DFT results

Pb8Tb18I18Cl in P-3m1 by r2SCAN+rVV10 (remark: 4f moments left out) -> net magnetic moment 0.00 μB per atom
Nb4CH3S8 in R3m by vdW-DF3-opt2 -> net magnetic moment 0.00 μB per atom
TaBC in Cmcm by r²SCAN -> net magnetic moment 0.00 μB per atom
LuCuO3 in Pnma by r2SCAN+U -> net magnetic moment 0.00 μB per atom
Ti5WAlSnO in Pmn21 by PBEsol -> net magnetic moment 0.00 μB per atom
AlPH4Cl4 in Pnma by r2SCAN+rVV10 -> net magnetic moment 0.00 μB per atom
rock-salt PrN in Fm-3m by r²SCAN (remark: 4f moments left out) -> net magnetic moment 0.00 μB per atom
TaNi2Ru in P42/mmc by r²SCAN -> net magnetic moment 0.15 μB per atom
La4Si2PO8Cl in P21/m by r2SCAN+rVV10 -> net magnetic moment 0.00 μB per atom
Ba2MgO2F2 in I4/mmm by r²SCAN -> net magnetic moment 0.00 μB per atom
CsY6Ni4Bi5Te2 in R-3m by r2SCAN+rVV10 -> net magnetic moment 0.00 μB per atom
Ba2PtGe2Si in Pmm2 by r2SCAN+rVV10 -> net magnetic moment 0.00 μB per atom
Na5AuO3 in Ibam by r²SCAN -> net magnetic moment 0.00 μB per atom
NaZn2AlO4 in Pmn21 by HSE06 -> net magnetic moment 0.00 μB per atom
ScZrTi6N8 in Fm-3m by r²SCAN -> net magnetic moment 0.00 μB per atom
Ta2AlB2 in Pmmn by r²SCAN -> net magnetic moment 0.00 μB per atom